Computed values

Sr3CaSe8 (space group P2) by HSE → density 4.523 g/cm³, average nearest-neighbour interatomic distance 2.644 angstrom, cell length a 8.771 angstrom, lattice parameter b 4.705 angstrom, unit-cell edge length c 9.258 angstrom, angle β between the conventional lattice vectors a and c 116.1 degrees
monoclinic BaSr2CaSeS3 (space group No. 6) by r²SCAN → density 3.805 g/cm³, average nearest-neighbour interatomic distance 3.013 angstrom, cell length a 7.488 angstrom, lattice parameter b 4.340 angstrom, unit-cell edge length c 7.502 angstrom, angle β between the conventional lattice vectors a and c 109.1 degrees